Calculated properties

Crystal, Space group, System, Theory, Remark, Result
clean (111) surface of palladium, -, "O atom (in CO; bonded to C) of reacted W(CO)6 (split into C5O5W (on Pd) and CO (on Pd)), at a coverage of 0.95/nm²", r²SCAN on r²SCAN+rVV10 geometries, other products may be lower, "Bader charge of O (ground state) -1.09 e; Bader charge of O (with the core hole, counting its charge) -0.71 e; adsorbate's gain of Bader electrons with the core hole (which overstates the charge transfer) 0.91"
"hydroxylated monoclinic ZrO2(001), with 7.5 bridging OH per nm²", -, "N atom (in C8H24N4Ta; bonded to 2 C and Ta, and to Zr of the surface; one of 2 alike) of the adsorbed product of the step O-H* + Ta(NMe2)5 → O-Ta(NMe2)4* + HNMe2, coverage 0.93 per nm²", PBEsol ΔSCF on r²SCAN+rVV10 geometries, not checked against measurements; the product may have lower forms, "core-level N 1s binding-energy shift (relative to N bonded to 2 C and Ta in gaseous Ta(NMe2)5, a mean over 5 such atoms) -0.28 eV"
amorphous Ga2O3, -, "O atom (neighbours Ga at 1.84 Å (which has 4 O), Ga at 1.91 Å (4 O), Ga at 2.01 Å (3 O); 2.95 Å from the defect) at an O vacancy (charge 0; the missing O was bonded to 3 Ga; nearest metals Ga at 1.4 Å, Ga at 1.5 Å, Ga at 2.3 Å, Ga at 3.3 Å and Ga at 3.3 Å), 1 eV broadening, energy scale calibrated to ZnO's measured peak", LAK with a full core hole on r²SCAN geometries, not checked against measurements; a learned potential made the glass, peak cross-section of the O K-edge absorption (1st of 3 peaks) 1.26 Mb; peak cross-section of the O K-edge absorption (2nd of 3 peaks) 0.66 Mb; peak cross-section of the O K-edge absorption (3rd of 3 peaks) 0.64 Mb
gaseous SeCl(NMe2), -, name: chloro(dimethylamido)selenium, r²SCAN-D4//ωB97X-D3(BJ), not checked against measurements; the ion is at best metastable, adiabatic ionization energy 7.95 eV
gaseous GeH2Cl, -, name: chlorogermyl radical, binary-encounter-Bethe (BEB) theory on G0W0 levels//ωB97X-D3(BJ), not checked against measurements, "electron-impact ionization rate coefficient (Maxwellian electrons, kT = 2 eV) 2.7e-16 m³/s; electron-impact ionization rate coefficient (Maxwellian electrons, kT = 3 eV) 2.1e-15 m³/s; electron-impact ionization rate coefficient (Maxwellian electrons, kT = 5 eV) 1.3e-14 m³/s; electron-impact ionization rate coefficient (Maxwellian electrons, kT = 10 eV) 6.4e-14 m³/s"
rutile tin dioxide, "P4_2/mnm, tetragonal", "Y_Sn, net magnetization 2 μB (q = +1), 1 μB (q = 0)", DD-r²SCAN, such values missed their lab check, "effective phonon energy (charge +1, along the +1/0 configuration coordinate) 25 meV; relaxation energy (charge 0, from the geometry of charge +1) 1.41 eV; Huang Rhys factor (charge 0, from the geometry of charge +1) 43; effective phonon energy (charge 0, along the +1/0 configuration coordinate) 29 meV; emission width at 0 K (electron capture at charge +1) 0.53 eV"
amorphous InGaZnO_x (In/Ga/Zn molar ratio 5/1/3), -, "Zn atom (bonded to 4 O at 1.95 to 2.10 Å), pristine structure from quench run 6", r2SCAN, such values missed their lab check; a learned potential made the glass, quadrupole coupling C_Q of ⁶⁷Zn 18.3 MHz; field-gradient asymmetry η 0.38
"Sb_3 on Ru(0001)-(2×2)-O (0.25 ML, hcp sites)", -, lowest-energy flat-lying configuration, r²SCAN+rVV10, the slab's magnetism may be an artefact, shortest Sb-Sb distance within the cluster 3.19 Å; shortest distance to a surface Ru atom 2.62 Å; net Bader charge on the cluster 0.95 e; net Hirshfeld spin moment on the cluster 0.0 μB; adhesion energy against the free cluster frozen in this shape (positive if bound) 8.49 eV
"hydroxylated HfO2(-111) of the monoclinic phase, with 2.3 terminal and 2.3 bridging OH groups per nm²", -, "reaction O-H* + ZrBr4 → O-ZrBr3* + HBr (first ligand exchange), cell area 1.31 nm²", r²SCAN+rVV10, other bonds change too; charges from the smooth valence density, Bader charge of the reacting H atom at the transition state 0.32 e; Bader charge of the reacting Zr atom at the transition state 2.39 e; Bader charge of the reacting Br atom at the transition state -0.35 e
α-cristobalite SiO2(101) with 4.9 single silanols per nm², -, "etch step (*CH2)SiF3 + HCl(g) → *CH3 + SiClF3(g) (HCl breaking the last Si-C back bond), 1.63 nm² cell", r²SCAN+rVV10, -, zero-point correction to the activation barrier (from the adsorbed state) -0.04 eV; zero-point correction to the transition-state energy (relative to the separated reactants) 0.01 eV; zero-point correction to the adsorption energy before reaction 0.05 eV; zero-point correction to the reaction energy (from the separated reactants to the separated products) 0.11 eV
first transition state in the aqueous cleavage of the Si-N bond of Si(NHSiH3)2(NH2)-NHSiH3 (a cluster model of silicon nitride) by two HF, -, "3 further explicit waters, etchant at 1 mol/L, its parts already together, associative path; at this point: Si-F forms and H transfer", B3LYP-D4/C-PCM, -, Si-N distance (bond to the leaving group) 1.708 Å; magnitude of the imaginary frequency 91 cm-1; Si-F distance (forming bond) 2.309 Å; angle between the forming bond and the bond to the leaving group 79 degrees
the aqueous cleavage of the Nb-O bond of NbO(OH)2-ONbO(OH)2 (a cluster model of Nb2O5) by F⁻, -, "3 further explicit waters, etchant at 1 mol/L, a path on which the metal first binds the new group", ωB97M-V/C-PCM//B3LYP-D4, "this method missed its lab check; includes the metal's uptake of water; the metal may hold too few waters; forms with a further bridge, which can be much lower, were left out", "Gibbs energy of the reactant complex relative to the separated reactants (25 °C) -59.6 kJ/mol; Gibbs energy of the first transition state relative to the separated reactants (Nb-F forms, 25 °C) -49.6 kJ/mol; Gibbs energy of the intermediate relative to the separated reactants (with the bond whole and a new group other than water on the metal, 25 °C) -104.8 kJ/mol; Gibbs energy of the product complex relative to the separated reactants (25 °C) -65.5 kJ/mol"